Calculated properties

| Formula | Symmetry | Method | Cell volume per atom [Å^3/atom] |
|---|---|---|---|
| InGa$_{3}$P$_{3}$As | No. 6 | GFN1-xTB (tight binding) | 23.4 |
| Ag$_{2}$CdSiS$_{2}$Te$_{2}$ | No. 42 | DFT (PBEsol) | 25.7 |